DFT results

## isolated F⁰–Kr⁰ atom pair, lowest electronic state found, relative to the separate atoms
scalar-relativistic ωB97M-V results
remark: not checked against measurements
energy relative to the separated atoms at R = 1.6 Å: 3.307 eV
energy relative to the separated atoms at R = 1.8 Å: 1.197 eV
energy relative to the separated atoms at R = 2 Å: 0.333 eV
energy relative to the separated atoms at R = 2.2 Å: 0.029 eV
energy relative to the separated atoms at R = 2.4 Å: -0.055 eV

## isolated Ti⁰–Cr⁰ atom pair, lowest electronic state found, relative to the separate atoms
scalar-relativistic Hartree-Fock results
remark: not checked against measurements
energy relative to the separated atoms at R = 1.1 Å: 41.11 eV
energy relative to the separated atoms at R = 1.2 Å: 27.25 eV
energy relative to the separated atoms at R = 1.3 Å: 18.78 eV
energy relative to the separated atoms at R = 1.4 Å: 13.34 eV
energy relative to the separated atoms at R = 1.5 Å: 9.784 eV
energy relative to the separated atoms at R = 1.6 Å: 7.310 eV

## isolated Si⁰–Mn⁰ atom pair, lowest electronic state found, relative to the separate atoms
scalar-relativistic r2SCAN results
remark: not checked against measurements
energy relative to the separated atoms at R = 1 Å: 60.01 eV
energy relative to the separated atoms at R = 1.1 Å: 37.18 eV
energy relative to the separated atoms at R = 1.2 Å: 23.66 eV
energy relative to the separated atoms at R = 1.3 Å: 14.91 eV
energy relative to the separated atoms at R = 1.4 Å: 9.093 eV
energy relative to the separated atoms at R = 1.5 Å: 5.125 eV

## isolated K⁰–Te⁰ atom pair, lowest electronic state found, relative to the separate atoms
scalar-relativistic CCSD(T) results
remark: not checked against measurements
energy relative to the separated atoms at R = 2 Å: 4.197 eV
energy relative to the separated atoms at R = 2.2 Å: 1.183 eV
energy relative to the separated atoms at R = 2.4 Å: -0.462 eV
energy relative to the separated atoms at R = 2.6 Å: -1.307 eV

## isolated S⁰–V⁰ atom pair, lowest electronic state found, relative to the separate atoms
scalar-relativistic PBE0 results
remark: not checked against measurements
energy relative to the separated atoms at R = 0.5 Å: 791.8 eV
energy relative to the separated atoms at R = 0.6 Å: 470.7 eV
energy relative to the separated atoms at R = 0.7 Å: 295.0 eV
energy relative to the separated atoms at R = 0.8 Å: 179.6 eV
energy relative to the separated atoms at R = 0.9 Å: 107.5 eV
energy relative to the separated atoms at R = 1 Å: 65.84 eV

## isolated Mn⁰–Rh⁰ atom pair, lowest electronic state found, relative to the separate atoms
scalar-relativistic ωB97M-V results
remark: not checked against measurements
energy relative to the separated atoms at R = 0.6 Å: 997.7 eV
energy relative to the separated atoms at R = 0.7 Å: 540.5 eV
energy relative to the separated atoms at R = 0.8 Å: 305.1 eV
energy relative to the separated atoms at R = 0.9 Å: 179.1 eV
energy relative to the separated atoms at R = 1 Å: 107.5 eV
energy relative to the separated atoms at R = 1.1 Å: 64.41 eV

## isolated B⁰–C⁰ atom pair, lowest electronic state found, relative to the separate atoms
scalar-relativistic ωB97M-V results
remark: not checked against measurements
energy relative to the separated atoms at R = 0.6 Å: 59.06 eV
energy relative to the separated atoms at R = 0.7 Å: 36.02 eV
energy relative to the separated atoms at R = 0.8 Å: 20.13 eV
energy relative to the separated atoms at R = 0.9 Å: 9.640 eV
energy relative to the separated atoms at R = 1 Å: 3.452 eV
energy relative to the separated atoms at R = 1.1 Å: -0.474 eV

## isolated He⁰–Hg⁰ atom pair, lowest electronic state found, relative to the separate atoms
scalar-relativistic PBE0 results
remark: not checked against measurements
energy relative to the separated atoms at R = 0.8 Å: 59.85 eV
energy relative to the separated atoms at R = 0.9 Å: 38.74 eV
energy relative to the separated atoms at R = 1 Å: 25.60 eV
energy relative to the separated atoms at R = 1.1 Å: 17.22 eV
energy relative to the separated atoms at R = 1.2 Å: 11.80 eV
energy relative to the separated atoms at R = 1.3 Å: 8.242 eV

## isolated As⁰–I⁰ atom pair, lowest electronic state found, relative to the separate atoms
scalar-relativistic r2SCAN results
remark: not checked against measurements
energy relative to the separated atoms at R = 0.7 Å: 855.6 eV
energy relative to the separated atoms at R = 0.8 Å: 520.9 eV
energy relative to the separated atoms at R = 0.9 Å: 320.7 eV
energy relative to the separated atoms at R = 1 Å: 203.5 eV
energy relative to the separated atoms at R = 1.1 Å: 133.3 eV
energy relative to the separated atoms at R = 1.2 Å: 89.16 eV

## isolated Al⁰–Cu⁰ atom pair, lowest electronic state found, relative to the separate atoms
scalar-relativistic Hartree-Fock results
remark: not checked against measurements
energy relative to the separated atoms at R = 1.8 Å: 1.971 eV
energy relative to the separated atoms at R = 2 Å: 0.711 eV

## isolated K⁰–Co⁰ atom pair, lowest electronic state found, relative to the separate atoms
scalar-relativistic MP2 results
remark: not checked against measurements; far from CCSD(T), as second order isn't enough
energy relative to the separated atoms at R = 1.2 Å: 21.19 eV
energy relative to the separated atoms at R = 1.3 Å: 11.75 eV
energy relative to the separated atoms at R = 1.4 Å: 6.755 eV
energy relative to the separated atoms at R = 1.5 Å: 5.110 eV
energy relative to the separated atoms at R = 1.6 Å: 3.282 eV

## an isolated pair of neutral Nb and Os atoms, lowest electronic state found, relative to the separate atoms
scalar-relativistic ωB97M-V results
remark: not checked against measurements
energy relative to the separated atoms at R = 0.8 Å: 635.7 eV
energy relative to the separated atoms at R = 0.9 Å: 375.3 eV
energy relative to the separated atoms at R = 1 Å: 222.6 eV